Calculated properties

We ran r2SCAN meta-GGA on EuF2 (111) (space group Fm-3m) and found that its adsorption energy of CO calculated with this run's functional is -0.41 eV and its bond length of adsorbed CO is 1.143 angstrom.
When the (013) surface of Mg3Cr2F12 (space group P21212) is calculated with r2SCAN meta-GGA, the adsorption energy of CO calculated with this run's functional is -1.17 eV and the bond length of adsorbed CO is 1.117 angstrom.